First-principles data

Compound; System; Functional; Remark; Result
oxygen interstitial close to the amorphous HfO₂/amorphous In₃GaZn₂O₈ interface; d = 5.4 Å from interface 2 into a-In₃GaZn₂O₈, bonding: 2 O (q = +2), 2 In + 1 Zn (q = -2); DFT (r2SCAN); "one site in one model; its depth differs with its charge; the same calculation in HSE06 missed its lab check"; U_eff = E(q+1) + E(q−1) − 2E(q) at q = +1 -0.26 eV
the third transition state in the aqueous cleavage of the Si-H bond of SiH2(OH)-H by F⁻; "3 further explicit waters, etchant at 1 mol/L, associative path; at this point: H transfer"; B3LYP-D4/C-PCM; -; "distance between the central Si and the leaving H 4.376 Å; imaginary frequency magnitude 344 cm^-1"